Simulation summary

compound & case & method & minimum O–Mg bond length [angstrom] & largest bonded O–Mg distance [angstrom] & O–B(ads) bond length [angstrom] \\
\hline
pristine MgO(100) & surface O atom (bonded to 5 Mg, and to B of the adsorbate; 0.2 Å above the adsorbate-free surface's top heavy atom) beside intact adsorbed BF3, 0.71 nm⁻² coverage & r2SCAN+rVV10 & 2.18 & 2.36 & 1.46 \\